{"formula": "C8H4N2Se2", "sg": "P21/c", "xc": "GW (G0W0@r2SCAN)", "calculated energy gap [eV]": 4.87}
{"formula": "RbAgSiCl6", "sg": "P312", "xc": "hybrid DFT (HSE06)", "calculated energy gap [eV]": 4.28}
{"formula": "Cu2ZnSiSe4", "sg": "Pmn21", "xc": "hybrid DFT (HSE06)", "calculated energy gap [eV]": 1.72, "lab value": "band gap 2.15 eV (wurtz-stannite, indirect, E perpendicular to c, extrapolated to 0 K)"}
{"formula": "Al4SiO8", "sg": "C2/m", "case": "(001) plane strained biaxially by -3.6%", "xc": "DFT-LDA", "calculated energy gap [eV]": 5.24, "lab value": "unstrained Al4SiO8 (mullite, Pbam): band gap 7.7 eV (single crystal, 2:1-mullite)"}
{"formula": "Ti2Co4GeAl", "sg": "P4/mmm", "xc": "SCAN", "calculated energy gap [eV]": 0.00}
{"formula": "CoPt2Al5", "sg": "I4/mmm", "xc": "PBEsol+DMFT", "calculated energy gap [eV]": 0.00}
{"formula": "Cr2SnC", "sg": "R3m", "xc": "DFT-LDA", "calculated energy gap [eV]": 0.00}
{"formula": "Y2IrCo", "sg": "P4/mmm", "xc": "DFT (PBEsol)", "calculated energy gap [eV]": 0.00}
{"formula": "C4H6AuF6N2P", "sg": "Pa-3", "case": "-2% uniaxial strain along [110]", "xc": "r2SCAN+D3(BJ)", "remark": "doubtful: the cells may differ in a second way, such as a distortion that only some of them made, so their differences needn't come from the stated change", "calculated energy gap [eV]": 4.91}
{"formula": "BaFeS2O8", "sg": "P-3m1", "case": "uniaxial strain ∥ [0001]: -1.5%", "xc": "hybrid DFT (HSE06)", "calculated energy gap [eV]": 3.87}
{"formula": "ZrAu3", "sg": "Pmmn", "case": "(010) plane strained biaxially by -3%", "xc": "hybrid DFT (HSE06)", "calculated energy gap [eV]": 0.00}
{"formula": "K2CuCoH6", "sg": "P-3m1", "xc": "hybrid DFT (HSE06)", "calculated energy gap [eV]": 2.74}
{"formula": "Sc2S3", "sg": "R-3m", "xc": "revM11", "calculated energy gap [eV]": 7.90, "lab value": "Sc2S3 (Fddd): band gap 2.8 eV"}
{"formula": "GeSSe", "sg": "I212121", "xc": "DFT-LDA", "calculated energy gap [eV]": 1.74}
{"formula": "Tl2AuI3Br2", "sg": "P-1", "xc": "evGW0@r2SCAN", "calculated energy gap [eV]": 1.14}
{"formula": "SrSbS4", "sg": "P-1", "xc": "TASK", "calculated energy gap [eV]": 1.18}